PBEsol gives Co guest atoms at the symmetric (11-22)[1-100] tilt boundary of hcp Ru (GB solute coverage = 1.06 atoms nm⁻²) (remark: the same calculation in r2SCAN missed its lab check) an impurity segregation energy at its preferred segregation site, relative to its preferred site in bulk ruthenium (negative if bound) of -0.10 eV.